Task: estimate the ωB97X-D3(BJ) result for the gas-phase ligand exchange Ni(acac)2 + BH3 → NiH(acac) + BH2OC(CH3)(CHC(CH3)(O)) (acac: acetylacetonate).
Answer: d(B–H) of the reacting bond in the second reactant 1.20 Å, Mayer bond index for the B-H bond that reacts in the second reactant 0.98 and Hirshfeld (stockholder) charge of boron in the second reactant 0.18 e

Task: estimate the ωB97X-D3(BJ) result for the gas-phase addition of BH3 to MoOCl4 to form MoH(BH2O)Cl4 (remark: a species has a lower, rearranged form).
Answer: B–H distance in the product (broken bond) 4.32 Å, Mayer bond order (MBO) of the cleaved B–H bond in the product 0.00, length of the newly formed Mo–H bond in the product 1.62 Å, MBO(Mo–H) for the new bond in the product 0.84, length of the newly formed B–O bond in the product 1.35 Å and MBO(B–O) for the new bond in the product 1.10

Task: estimate the ωB97X-D3(BJ) result for gaseous BH(OH)⁺ (singlet, cation of: hydrido(hydroxo)boron).
Answer: B–H distance (center to ligand) 1.175 Å, internuclear separation R(B–O) 1.217 Å and θ(H–B–O) 180 deg

Q: What does ωB97X-D3(BJ) give for BCl3 + BH3 → BHCl2 + BH2Cl (gas-phase ligand exchange)?
A: The interatomic distance R(B-H) of the newly created bond in the first product is 1.19 Å, the Mayer bond order of the new B-H bond in the first product is 0.98 and the partial atomic charge (Hirshfeld) on B in product 1 is 0.16 e.

Task: estimate the ωB97X-D3(BJ) result for gaseous BH(OEt)⁺ (singlet, cation of: ethoxohydridoboron).
Answer: B–H distance (center to ligand) 1.173 Å, internuclear separation R(B–O) 1.211 Å and θ(H–B–O) 180 deg

Q: What does PBE0-D3(BJ) give for gaseous BH2Et?
A: The r(B-H) between the central atom and the ligand is 1.199 Å, the r(B-C) between the central atom and the ligand is 1.548 Å, the IAO partial charge of the central B atom is 0.07 e and the Bader partial charge on the B centre is 1.93 e.

Q: What does ωB97X-D3(BJ) give for gaseous BH(NH2)2⁺ (doublet, cation of: diaminoborane)?
A: The B–H distance (center to ligand) is 1.181 Å, the B–N distance (center to ligand) is 1.427 Å, the θ(H–B–N) is 123 deg and the nitrogen–boron–nitrogen angle is 115 deg.

Q: What does ωB97X-D3(BJ) give for gaseous BHF⁺ (singlet, cation of: fluorohydridoboron)?
A: The internuclear separation R(B–H) is 1.180 Å, the internuclear separation R(B–F) is 1.218 Å and the θ(F–B–H) is 180 deg.